First-principles data

With r²SCAN, we obtain for CaYCo<sub>2</sub>Si<sub>4</sub> (Amm2) a 3d-projected local density of states at the Fermi level per eV per calcium atom of 0.35, a 4d-projected local density of states at the Fermi level per eV per yttrium atom of 0.56, a 3d-projected local density of states at the Fermi level per eV per cobalt atom of 0.82 and a 3p-projected local density of states at the Fermi level per eV per silicon atom of 0.28.

With r²SCAN, we obtain for Pt<sub>3</sub>CrO<sub>8</sub> (P6<sub>3</sub>mc) a 5d-projected local density of states at the Fermi level per eV per platinum atom of 0.13, a 3d-projected local density of states at the Fermi level per eV per chromium atom of 0.42 and a 2p-projected local density of states at the Fermi level per eV per oxygen atom of 0.10.